Calculated properties

ScAl7N8 [Cm], interstitial Ru, an ordered alloy
functional: r²SCAN
distance between Ru and its nearest neighbor N in the +3 charge state: 1.97 Å
distance between Ru and its nearest neighbor N in the +2 charge state: 2.07 Å
distance between Ru and its nearest neighbor N in the +1 charge state: 2.26 Å
distance between Ru and its nearest neighbor N in the 0 charge state: 1.98 Å
distance between Ru and its nearest neighbor N in the -1 charge state: 2.03 Å
distance between Ru and its nearest neighbor N in the -2 charge state: 2.06 Å

GaAl7N8 [Cm], Ru on Al's site, an ordered alloy, on the 4b site with 4 N neighbours at a mean 1.89 Å
functional: DD-RSH-CAM
distance between Ru and its nearest neighbor N in the +3 charge state: 1.83 Å
off-center distance of the Ru dopant, charge state +3: 0.05 Å
distance between Ru and its nearest neighbor N in the +2 charge state: 1.85 Å
off-center distance of the Ru dopant, charge state +2: 0.10 Å
distance between Ru and its nearest neighbor N in the +1 charge state: 1.92 Å
off-center distance of the Ru dopant, charge state +1: 0.11 Å

wurtzite GaN [P63mc], Ru on Ga's site
functional: r²SCAN
distance between Ru and its nearest neighbor N in the 0 charge state: 2.00 Å
off-center distance of the Ru dopant, charge state 0: 0.14 Å

YAl3N4 [#8], yttrium-site ruthenium, alloy with an ordered atomic arrangement
functional: HSE06
distance between Ru and its nearest neighbor N in the +3 charge state: 1.84 Å
off-center distance of the Ru dopant, charge state +3: 0.05 Å
distance between Ru and its nearest neighbor N in the +2 charge state: 1.86 Å
off-center distance of the Ru dopant, charge state +2: 0.02 Å
distance between Ru and its nearest neighbor N in the +1 charge state: 1.92 Å
off-center distance of the Ru dopant, charge state +1: 0.14 Å

Al7BN8 [Cm], Ru on B's site, an ordered alloy
functional: r²SCAN
distance between Ru and its nearest neighbor N in the 0 charge state: 2.05 Å
off-center distance of the Ru dopant, charge state 0: 0.33 Å
distance between Ru and its nearest neighbor N in the -1 charge state: 2.16 Å
off-center distance of the Ru dopant, charge state -1: 0.36 Å
distance between Ru and its nearest neighbor N in the -2 charge state: 2.25 Å
off-center distance of the Ru dopant, charge state -2: 0.22 Å

InAl7N8 [#8], indium-site ruthenium, alloy with an ordered atomic arrangement
functional: DD-RSH-CAM
distance between Ru and its nearest neighbor N in the +3 charge state: 1.84 Å
off-center distance of the Ru dopant, charge state +3: 0.04 Å
distance between Ru and its nearest neighbor N in the +2 charge state: 1.86 Å
off-center distance of the Ru dopant, charge state +2: 0.08 Å
distance between Ru and its nearest neighbor N in the +1 charge state: 1.92 Å
off-center distance of the Ru dopant, charge state +1: 0.08 Å

h-boron nitride [#194], boron-site ruthenium
functional: r²SCAN+rVV10
distance between Ru and its nearest neighbor N in the +2 charge state: 1.85 Å
off-center distance of the Ru dopant, charge state +2: 1.16 Å
distance between Ru and its nearest neighbor N in the +1 charge state: 1.88 Å
off-center distance of the Ru dopant, charge state +1: 1.21 Å
distance between Ru and its nearest neighbor N in the 0 charge state: 1.91 Å
off-center distance of the Ru dopant, charge state 0: 1.26 Å